First-principles data

Mo1 Ni2 Ru2 in No. 107, (110) slab, t_film = 7.4 Å by r2SCAN meta-GGA => mean distance to the nearest neighbour 2.475 Å, distance between the film's outermost nuclei 5.707 Å, shortest distance between two atoms 2.420 Å
Al6 Fe1 Ga2, (10-10)-oriented film, film thickness ~12 Å, plane indexed on the ordered lattice, Tl replacing the outermost Al atoms by DFT (PBEsol) => mean distance to the nearest neighbour 2.538 Å, height between the outermost atoms 12.05 Å, distance from a replaced site to the nearest atom of the rest of the film 3.004 Å
Fe4 Ni7 Pd1 in No. 2, (001) slab, t_film = 6.1 Å by r2SCAN meta-GGA => mean distance to the nearest neighbour 2.437 Å, distance between the film's outermost nuclei 4.251 Å, shortest distance between two atoms 2.421 Å
Ge1 O8 Sc4 in No. 12, (100) slab, t_film = 5.0 Å by HSE06 hybrid DFT => mean distance to the nearest neighbour 1.942 Å, distance between the film's outermost nuclei 4.537 Å, shortest distance between two atoms 1.897 Å